First-principles data

compound  symmetry  method  electric field gradient V_zz at Eu [×10²¹ V/m²]  (V_xx − V_yy)/V_zz at the Eu site  absolute value of the nuclear quadrupole coupling constant of europium [MHz]  highest zero-field quadrupole resonance frequency of the Eu nuclei [MHz]  electric field gradient V_zz at Ni [×10²¹ V/m²]  (V_xx − V_yy)/V_zz at the Ni site
NiEuSi2  #63  r²SCAN  6.40  0.20  140  41.6  1.26  0.58